Calculated properties

Within r²SCAN, LiLa3HfTiO9 (P1) is found to have a ρ of 6.84 g/cm3, an energy relative to competing phases of 9 meV/atom and a cohesive energy of 6.90 eV atom⁻¹.
Within r²SCAN, monoclinic OsTbO₄ (P2₁/c, monoclinic) is found to have a ρ of 9.36 g/cm3 and an energy relative to competing phases of -43 meV/atom.
CaMg2Se3 (I4/mmm) was studied in r²SCAN+rVV10, where its ρ equals 4.05 g/cm3, its energy relative to competing phases equals 44 meV/atom and its cohesive energy equals 4.04 eV atom⁻¹.
TiMn2GeC (Cmcm) was studied in r²SCAN, where its ρ equals 6.47 g/cm3, its energy relative to competing phases equals 167 meV/atom, its cohesive energy equals 4.86 eV atom⁻¹ and its DOS at the Fermi level equals 0.55 per eV per atom.
CsCr2OsO6 (Cmcm) was studied in r²SCAN+U, where its ρ equals 5.29 g/cm3 and its energy relative to competing phases equals 13 meV/atom.
Within r²SCAN+U+rVV10, orthorhombic PdCuO₂ (Pmna, orthorhombic) is found to have a ρ of 7.31 g/cm3 and an energy relative to competing phases of -36 meV/atom.
Zr2Nb3Fe7 (P-3m1) was studied in r²SCAN, where its ρ equals 7.94 g/cm3, its cohesive energy equals 5.31 eV atom⁻¹ and its DOS at the Fermi level equals 0.654 per eV per atom.
orthorhombic Ir₃CuO₈ (Immm, orthorhombic) was studied in r²SCAN, where its ρ equals 10.17 g/cm3, its energy relative to competing phases equals -3 meV/atom, its cohesive energy equals 4.87 eV atom⁻¹ and its DOS at the Fermi level equals 0.50 per eV per atom.
rhombohedral Mo₂WN₆ (R32, rhombohedral) was studied in r²SCAN, where its ρ equals 8.96 g/cm3, its energy relative to competing phases equals 81 meV/atom and its cohesive energy equals 5.72 eV atom⁻¹.
Rb2K2TiSiF12 (R-3m) was studied in r²SCAN, where its ρ equals 3.18 g/cm3, its energy relative to competing phases equals 17 meV/atom and its cohesive energy equals 4.74 eV atom⁻¹.
Cr2IrSe5 (Pnma) was studied in r²SCAN+rVV10, where its ρ equals 7.25 g/cm3, its energy relative to competing phases equals 16 meV/atom and its cohesive energy equals 4.24 eV atom⁻¹.
Within r²SCAN, orthorhombic CoNbB (Cmcm, orthorhombic) is found to have a ρ of 8.03 g/cm3, an energy relative to competing phases of 62 meV/atom, a cohesive energy of 6.29 eV atom⁻¹ and a DOS at the Fermi level of 0.44 per eV per atom.
Within r²SCAN+U, triclinic TiLa₃O₆ (P-1, triclinic) is found to have a ρ of 5.76 g/cm3 and an energy relative to competing phases of 71 meV/atom.
tetragonal AgZr₂Si (I4/mcm, tetragonal) was studied in r²SCAN, where its ρ equals 6.87 g/cm3, its energy relative to competing phases equals 231 meV/atom, its cohesive energy equals 5.12 eV atom⁻¹ and its DOS at the Fermi level equals 0.85 per eV per atom.
cubic TaNiBa₂O₆ (Fm-3m, cubic) was studied in r²SCAN, where its ρ equals 7.82 g/cm3 and its cohesive energy equals 6.09 eV atom⁻¹.
In experiments on CoO (cubic, Fm-3m), the density is 6.45 g/cm³ (298 K). Within r²SCAN+U, wurtzite cobalt(II) oxide is found to have a ρ of 5.21 g/cm3 and an energy relative to competing phases of -72 meV/atom.